crystal & symmetry & case & functional & remark & result \\
\hline
orthorhombic Tl2HgSe2(010) slab & No. 55 & d_slab = 5.7 Å & r²SCAN & - & surface energy σ 0.26 J m-2 \\
CsAuTe & Pmma & (001) surface, 14.5 Å film & HSE03+SOC & - & electron affinity (EA) 2.04 eV \\
triclinic In2Al2PSb3 & No. 1 & - & HISS & - & calculated widest gap in the density of states around EF 1.235 eV; calculated occupied-unoccupied gap 1.235 eV \\
cubic TiSiO4 & No. 216 & neutral H interstitial defect (H_i), supercell size: 24 atoms & PBEsol & - & calculated widest gap in the density of states around EF 4.131 eV; calculated occupied-unoccupied gap 4.131 eV \\
orthorhombic MnSnPb & No. 46 & - & r²SCAN & - & magnetization M 1.08 Bohr magnetons per atom \\
cubic NaSr2O6At & No. 225 & - & PET-MAD-S 1.6+D3(BJ) (machine-learned potential) & - & Voigt-Reuss-Hill Poisson ratio ν_VRH 0.211; polycrystalline longitudinal sound velocity 5.539 km/s; vt (polycrystal) 3.354 km/s; Debye temperature (elastic) 457.0 K \\
Sr2Zn2Sb2O & P63/mmc & neutral Sr-on-Zn antisite, 42-atom cell & r²SCAN & doubtful: the result may have an error that comes from the set-up or the analysis & average nearest-neighbor outward relaxation at the defect site 0.209 Å \\
cubic YScPd2(110) slab & No. 225 & d_slab = 4.8 Å & PBEsol & - & WF 3.13 eV \\
hexagonal Ta3V2N5 & No. 187 & - & PBEsol & - & near-Fermi-level density of states (DOS, window half-width ≈ 0.4 eV) 0.137 states/eV per atom \\
WMoS3Se & P-3m1 & As substituting for Se, 1 in 6 & SCAN+rVV10 & doubtful & net spin magnetisation per cell 0.355 μ_B; maximum local spin moment 0.072 μ_B \\
trigonal Cr3WMo2C6 & No. 156 & neutral missing C atom (VC) (site 2 of 6), supercell size: 48 atoms & r²SCAN & - & near-Fermi-level density of states (DOS, window half-width ≈ 0.4 eV) 0.309 states/eV per atom \\
monoclinic ordered In0.5Al1.5O3 & No. 8 & - & PBEsol & - & formation energy -2.63 eV per atom \\